Simulation summary

Formula & Space group & System & Functional & Remark & Result \\
\hline
ordered Hf₀.₅Zr₀.₅O₂ & Pc, monoclinic & W_Hf-Hᵢ associate, spin state with total moment 1 μB for defect charge -2 and 0 μB for defect charge -3, metastable form of the defect at charge -3 & r²SCAN & - & mass-weighted structural difference ΔQ = (Σ m_i ΔR_i²)^½ between charge states -2 and -3 2.06 amu^½ Å; largest atom displacement on changing charge state, -2/-3 0.09 Å \\
H interstitial near the HfO₂–Ge(001) interface & - & 0.5 Å into the Ge from interface 2, the lower (001) face of Ge against HfO2, bonded to 1 O at charge +1, bonded to 1 O at charge -1 & HSE06 & one site in one model; one charge is only metastable; the H stays a proton, with its electrons on the stack's own atoms; its depth differs with its charge; this method missed its lab check; includes rebonding & mass-weighted atomic displacement on charge capture or emission, ΔQ (+1/-1) 13.6 amu^½ Å \\
cubic diamond (carbon) & - & Co_C, net spin moment: 0 μB for charge +1, 1 μB for charge 0 & r²SCAN & - & mass-weighted structural difference ΔQ = (Σ m_i ΔR_i²)^½ between charge states +1 and 0 0.94 amu^½ Å; largest atom displacement on changing charge state, +1/0 0.10 Å \\
InP (indium(III) phosphide) & - & In_P, net spin moment: 0 μB for charge +4, 1 μB for charge +3 & HISS & one charge is never the lowest (negative U) & mass-weighted structural difference ΔQ = (Σ m_i ΔR_i²)^½ between charge states +4 and +3 7.23 amu^½ Å; largest atom displacement on changing charge state, +4/+3 0.55 Å \\
zinc-blende Si₀.₅Ge₀.₅ & F-43m, cubic & B_Si-V_Si associate, ordered alloy, total magnetic moment 2 μB for q = -1 and 1 μB for q = -2 & HISS & the spin is unsure; the pair isn't bound at some charges & mass-weighted structural difference ΔQ = (Σ m_i ΔR_i²)^½ between charge states -1 and -2 3.04 amu^½ Å; largest atom displacement on changing charge state, -1/-2 0.20 Å \\
wurtzite ZnO & P63mc & Au on Zn's site, net spin 1 μB at charge +2 and 0 μB at charge +1 & HISS & - & mass-weighted structural difference ΔQ = (Σ m_i ΔR_i²)^½ between charge states +2 and +1 2.33 amu^½ Å; largest atom displacement on changing charge state, +2/+1 0.17 Å \\
ZrSiO₄ (zirconium orthosilicate) & I4₁/amd, tetragonal & Y_Zr, net spin moment: 1 μB for charge 0, 0 μB for charge -1 & DD-r²SCAN & - & mass-weighted structural difference ΔQ = (Σ m_i ΔR_i²)^½ between charge states 0 and -1 2.97 amu^½ Å; largest atom displacement on changing charge state, 0/-1 0.36 Å \\
interstitial O atom in the vicinity of the a-HfO₂/a-InGa₃Zn₂O₈ interface & - & 0.0 Å from interface 2 on the amorphous HfO₂ side, 2 O neighbours at q = +2, 2 Hf, 1 In and 1 Zn neighbours at q = -2 & HSE06 & one site in one model; the glass itself may hold the carrier; its depth differs with its charge; this method missed its lab check; includes rebonding & mass-weighted atomic displacement on charge capture or emission, ΔQ (+2/+1) 11.0 amu^½ Å \\